Within r²SCAN+rVV10, Al7O2 [P-3m1] is found to have a modulus of elasticity in shear of 57 GPa and a Young's modulus E of 147 GPa.
TaNbS3 [P6_322] was studied in DFT-r2SCAN, where its volume equals 18.5 Å³/atom.
Ag [Pm-3n] was studied in r²SCAN+rVV10, where its net magnetization equals 0.00 μB/atom.
Cd(OH)F [P2_12_12_1] was studied in DFT-HSE06, where its theoretical band gap E_g equals 3.82 eV.
The (101) surface of InAlCl4 [P212121] was studied in DFT-r2SCAN, where its surface energy γ equals 0.07 J m⁻².
CoRhGa2 [Fm-3m] was studied in DFT-r2SCAN, where its modulus of elasticity in shear equals 73 GPa and its Young's modulus E equals 193 GPa.
CdSnN2 [Pna2_1] was studied in r²SCAN+rVV10, where its volume equals 15.5 Å³/atom.
The (110) surface of TiVGa6 [P4/mmm] was studied in r²SCAN+rVV10, where its surface energy γ equals 1.58 J m⁻².
Within DFT-r2SCAN, LaYCu4 [C2/m] is found to have a modulus of elasticity in shear of 18 GPa and a Young's modulus E of 50 GPa.
Within DFT-r2SCAN, Co4GeP3 [Pm] is found to have a K_0 of 198 GPa.
Li5TlO4 [Pmmn] was studied in DD-r²SCANH with spin-orbit coupling, where its E_g^dir − E_g (DD-r2SCANH) equals 0.00 eV.
Sr19O18(O2)2 [P4/mmm] was studied in DFT-r2SCAN, where its volume equals 16.8 Å³/atom.